| compound | case | theory | remark | result |
|---|---|---|---|---|
| amorphous As2Se3 | one N2 molecule, at one cell's lowest site, centred 2.8 Å from the nearest atom of the undisturbed glass, closest contact N to As 3.12 Å | r²SCAN+rVV10 | not checked against measurements; a learned potential made the glass | dissolution energy (referenced to the free gas, negative if favorable) -0.10 eV; zero-point correction to the dissolution energy 0.03 eV |
| hexagonal gallium nitride | complex formed by As at the N position and Be at the Ga position, charge 0, spin 1/2, about Cs symmetry, nucleus: Ga with 4 N at 1.97 to 1.98 Å, 3.14 Å from the atom with the most spin | DD-PBE0 on HSE06 geometries | - | ⁶⁹Ga nuclear quadrupole coupling eQV_zz/h 7.22 MHz; integrated spin magnetization in the atom's Voronoi volume -0.001 electrons |
| amorphous oxide with a metal composition of In:Ga:Zn = 5:1:6 | O atom (bonded to 1 Ga and 2 Zn; 3.09 Å from the defect) at an O vacancy holding one H (charge -1; as H on metal; the missing O was bonded to 3 In and 1 Ga; nearest metals In at 2.2 Å, In at 2.6 Å, Ga at 2.7 Å, In at 2.8 Å and In at 3.3 Å) | DFT (r2SCAN) | such values missed their lab check; a learned potential made the glass; it may ionize in a larger cell; metals trap two of the electrons, and in HSE06 such forms are almost never as stable as charge +1 | ¹⁷O C_Q 5.90 MHz; quadrupolar asymmetry parameter η_Q 0.14 |
| a Ga vacancy near the interface of Al2SiO5 on GaN(0001) | 3.5 Å into the GaN from interface 1, the Ga face, (0001), of GaN against Al2SiO5, at a site bonded to 4 N | DFT (r2SCAN) | one site in one model; shallow levels aren't counted; the defect moves or rebonds away from this site; includes a wider rearrangement of the stack | energetically favoured charge state with E_F at the top of the GaN valence band 4 e; q(E_F = E_CBM), GaN -3 e |